Calculated properties

rhombohedral Sn<sub>5</sub>SSe<sub>3</sub>Te (space group R3m, #160), on the lattice of Ge5SSe3Te / r²SCAN (remark: without LO-TO splitting) / highest-frequency Γ mode without LO–TO splitting 220 cm-1
rhombohedral Li<sub>2</sub>SnGeBr<sub>6</sub> (space group R3, #146) / r²SCAN (remark: doubtful: this method may have relaxed the cell to another structure than the given one; without LO-TO splitting) / highest-frequency Γ mode without LO–TO splitting 264 cm-1